- amorphous oxide of Ga and Zn in the atomic ratio 2:1, Zn atom (bonded to 4 O; 3.82 Å from the defect) at an O vacancy holding one H (charge -1; as H on metal; the missing O was bonded to 3 Ga; nearest metals Ga at 1.6 Å, Ga at 1.7 Å, Ga at 2.2 Å, Zn at 3.3 Å and Ga at 3.5 Å): r2SCAN (remark: such values missed their lab check; a learned potential made the glass; metals trap two of the electrons) C_Q(⁶⁷Zn) -8.8 MHz, EFG tensor asymmetry 0.38
- α-quartz silicon(IV) oxide (P3_221), Zr–Zr defect pair (Zr_Si–Zr_Si), charge -1, spin 1/2, about C1 symmetry, nucleus: Zr with 4 O at 1.97 to 1.99 Å, part of the defect and with the most spin: r²SCAN on HSE06 geometries (remark: hardly checked against measurements for such a metal; a lower, rearranged state exists; much of the isotropic part may be the PAW potential's error; the isotropic part is numerically unsure by about 3 MHz; the orbital term is left out, and may be large; the isotropic part lacks core polarization; in a test radical the isotropic part was over 25% off the all-electron value) a_iso(⁹¹Zr) -190 MHz
- one N-for-Sc substitution 4.8 Å deep in ScSi(010) with Sc termination, c < a < b setting, N moves off the lattice site on relaxation: RPBE on rescaled rev-vdW-DF2 geometries (remark: the same calculation in rev-vdW-DF2 missed its lab check on pure metals; run without spin, though it may be magnetic; metastable, as the impurity lies lower away from the site) substitutional incorporation energy (N source: gaseous NH3 minus 3/2 H2, Sc sink: crystalline Sc) 3.88 eV
- wurtzite zinc monoxide, Pd at the Zn position, charge 0, spin 1, about Cs symmetry, nucleus: Pd with 4 O at 2.12 to 2.14 Å, part of the defect and with the most spin: PBEsol on HSE06 geometries integrated spin magnetization in the atom's Voronoi volume 1.214 electrons